Calculated properties

Q: What does r2SCAN+rVV10 give for the (110) facet of tetragonal K2HgSnS4 (I-42m) (remark: may be polar)?
A: The surface energy γ is 0.97 J/m².